Calculated properties

1. wurtzite GaN with Er on 41.7% of the cation sites, stress-free, one quasi-random Ga28Er20N48 cell, single domain: PBEsol (remark: not checked against measurements) stress-form piezoelectric constant (e33) 1.90 C/m², stress-form piezoelectric constant (e31) -0.58 C/m², stress-form piezoelectric constant (e15) -0.30 C/m², effective e31 of a clamped film -1.79 C/m²